When tetragonal Mo5Si3 (I4/mcm) ((001) top surface, current along [100], single crystal with fully diffuse surfaces) is calculated with r²SCAN + a Boltzmann size-effect model (remark: not checked against measurements; its bulk resistivity comes from a calculation that missed its lab check), the ρ_film (5 nm, 295 K) is 52.1 μΩ·cm, the ρ_film (10 nm, 295 K) is 45.6 μΩ·cm and the ρ_film (20 nm, 295 K) is 42.4 μΩ·cm.

We ran r²SCAN-D4//ωB97X-D3(BJ) on gaseous SeI2 (name: selenium diiodide) (remark: not checked against measurements) and found that its vertical ionization energy is 8.25 eV, its adiabatic IP is 8.27 eV and its adiabatic EA is 2.69 eV.

We ran transition-state theory on HSE06-D3(BJ)//r²SCAN+rVV10 on the reaction Mo(CO)6 → MoC6O6(NH2)* (in which the surface's Si-N bond parts, with what it took from the surface in brackets) on a-Si₃N₄ surface bearing 4.3 NH₂ groups and 4.3 NH groups per nm² (1.16 nm² cell, gas at 10 Pa) (remark: r2SCAN+rVV10 missed its lab check on sticking probabilities; its edge-sharing tetrahedra may be unusually reactive; one patch of a glass that a learned potential made; the slab has a lower form; with estimated vibrations) and found that its log10[k(250 °C)/s⁻¹] for the adsorbed precursor state reacting is -2.2.

When interstitial H near the interface of nitrided SiO2 on the polar faces of 4H-SiC (4.9 Å into the 4H-SiC from interface 1, the Si face, (0001), of 4H-SiC against nitrided SiO2, bonded to 1 C + 1 Si at charge +1, bonded to 4 Si at charge -1) is calculated with HSE06 (remark: one site in one model; its depth differs with its charge; this method missed its lab check), the effective electron correlation energy, U_eff, of the defect in charge state 0 is -1.15 eV.

We ran rev-vdW-DF2 on decomposition of surface-bound Ni(PF₃) to Ni* and PF₃* on Si-terminated NiSi₂ (111) (remark: this method missed its lab check) and found that its activation energy from the adsorbed reactant is 1.18 eV.

When fluorine incorporated in place of oxygen in an amorphous In-Zn-O network (In-to-Zn ratio of 1 to 3) (at an O site originally bonded to Zn at 1.99 Å, Zn at 2.02 Å, In at 2.13 Å, In at 2.30 Å, Fermi level at the conduction band minimum, against ½F2 and ½O2) is calculated with r2SCAN (remark: a learned potential made the glass; not checked against measurements; one site in one model), the formation energy in charge state +1 is -0.88 eV.

We ran optB88-vdW//rev-vdW-DF2 on the reaction CH2CHCCH* → CHCHCCH* + H* on Ir(211) (remark: not checked against measurements) and found that its energy change of the surface reaction, each species adsorbed on its own is -0.12 eV.

When the gas-phase reaction WCl4(OH)2 → WCl4(OH) + OH is calculated with PBE0-D3(BJ), the length of the W-O bond to the dissociating ligand before dissociation is 1.841 angstrom, the summed Wiberg-Mayer bond order to the departing ligand is 1.10, the compliance-based force constant of the bond that breaks is 449 N/m, the sum of Bader atomic charges over the leaving ligand in the reactant is -0.43 e and the D_e to unrelaxed fragments is 418 kJ/mol.

We ran HSE06 ΔSCF on r²SCAN+rVV10 geometries on an N atom (in C3H10NSi; bonded to H and Si, and to Hf of the surface) of reacted SiMe3(NHSiMe3) (split into C3H9Si (on O) and C3H10NSi (on Hf)) on bare monoclinic HfO2(-111) (coverage 0.76 per nm²) (remark: not checked against measurements; other products may be lower) and found that its core-level N 1s binding-energy shift (relative to N bonded to H and 2 Si in gaseous SiMe3(NHSiMe3)) is -1.42 eV.

When the reaction TiBr4(g) + 13/2 [Al(CH3)2Cl]2(g) + 13/2 H2(g) → Al3Ti(s) + 26/3 Al(CH3)3(g) + 4/3 AlBr3(g) + 13 HCl(g) is calculated with ωB97M(2) with measured sublimation enthalpies and rev-vdW-DF2's formation energy of the solid (remark: the same calculation in ωB97M-V missed its lab check), the enthalpy change of the reaction at 298 K is 23.00 eV.

We ran optB88-vdW//rev-vdW-DF2 on CH₂CH(a) → CH₂(a) + CH(a), θ-CuAl₂(001), Al termination (remark: not checked against measurements) and found that its energy change of the surface reaction, each species adsorbed on its own is -0.41 eV.

When 2D MoS₂ (one monolayer thick) after swapping 8.6 S atoms per square nanometre for Cl (1.40 nm² cell) is calculated with HSE06//r²SCAN+rVV10 (remark: a rebuilt layer, which a real surface needn't reach), the ΔV_vac relative to the unmodified surface, referenced to the bulk-like potential in the slab interior is -0.92 eV.

We ran rev-vdW-DF2 on the fragmentation of cyclo[CH(SiCl)CHCHCHCH] into cyclopentadienyl and SiCl (all species adsorbed) on the (021) plane of C49-TiSi₂ (Si termination, axes ordered a < c < b) (remark: this method missed its lab check) and found that its activation energy from the adsorbed reactant is 0.65 eV.

When substitutional S on the O site (S_O) in bixbyite In₂O₃ (neutral) is calculated with PBEsol, the separation between sulfur and its 4th closest neighboring indium atom is 2.49 angstrom and the bond-stretching force constant k between S and its 4th closest In atom is 5.9 eV/Å².

We ran r2SCAN on substitutional Ru on the Zr site (Ru_Zr) in monoclinic O₂Zr (net spin 3 μB at charge +1 and 2 μB at charge 0) (remark: such values missed their lab check) and found that its E_rel (q = +1, from the q = 0 geometry) is 0.69 eV, its mean number of phonons emitted (Huang–Rhys factor) on relaxing in charge state +1 from the charge 0 geometry is 13, its accepting-mode phonon energy ħΩ for charge state +1, along the +1/0 configuration coordinate is 44 meV, its E_rel (q = 0, from the q = +1 geometry) is 0.74 eV, its mean number of phonons emitted (Huang–Rhys factor) on relaxing in charge state 0 from the charge +1 geometry is 14 and its accepting-mode phonon energy ħΩ for charge state 0, along the +1/0 configuration coordinate is 45 meV.

We ran PBEsol (partly with r²SCAN force constants) + T-matrix and Boltzmann transport on substitutional Ge on the B site (Ge_B) in zinc-blende BP (F4̄3m, cubic) (charge +1, no free-carrier scattering, 1e20 defects/cm³) (remark: the same calculation in r2SCAN missed its lab check on dopants that give free carriers; from a small supercell, whose images affect the defect strongly) and found that its mean inverse phonon lifetime at 1.5 THz from defect-induced force-constant changes alone is 0.013 ns⁻¹, its mean inverse phonon lifetime at 2 THz from defect-induced force-constant changes alone is 0.043 ns⁻¹, its mean inverse phonon lifetime at 3 THz from defect-induced force-constant changes alone is 0.25 ns⁻¹, its mean inverse phonon lifetime at 4 THz from defect-induced force-constant changes alone is 0.97 ns⁻¹, its mean inverse phonon lifetime at 6 THz from defect-induced force-constant changes alone is 16 ns⁻¹ and its mean inverse phonon lifetime at 8 THz from defect-induced force-constant changes alone is 73 ns⁻¹.